- Ta$_6$RhAu in Pm$\bar{3}$: the bands' velocities (r2SCAN, with PBEsol's spin-orbit correction) plasma energy in r2SCAN 2.67 eV
- Cu$_2$CdSiSe$_4$ in Pmn2$_1$, (120)-oriented surface: r²SCAN surface energy 0.23 J/m²
- Mg$_4$MnB$_{10}$ in P6/mmm: r²SCAN ratio of the second-greatest to the greatest of the three principal plasma energies 1, share of sunlight that a flat surface absorbs 42 %, transmittance of daylight through a film 200 nm thick 0.00 %, plasmonic quality −ε1/ε2 at 555 nm 0.00, reflectance at 555 nm 44 %, contrast of the reflectance between polarisations at 555 nm 5 points
- ordered Ga$_{0.5}$Al$_{0.5}$Sb in R3m: r2SCAN+rVV10 bulk modulus 57 GPa
- orthorhombic BaVS$_3$ in Cmc2$_1$, (021)-oriented surface: r²SCAN (remark: may be polar) surface energy 0.40 J/m²
- spinel CuIn$_5$S$_8$: r²SCAN electronic permittivity 7.49, lowest optical vibration 52 cm⁻¹, highest vibration at Γ, with the longitudinal shift 362 cm⁻¹, largest principal refractive index 2.74, mean Born charge of In 3.42 e
- CaPb$_3$ in Pm$\bar{3}$m: r²SCAN shear modulus 19 GPa, Young's modulus 51 GPa
- CdSnSb2 in I-42d: r2SCAN+rVV10 formation energy -0.05 eV per atom